First-principles data

U₃AsP₃ in Cc, species: Zr, start: crystal by r2SCAN => energy given off on taking up solid Zr 2.82 eV per Zr atom, mass that the first step takes up as Zr 5.2 %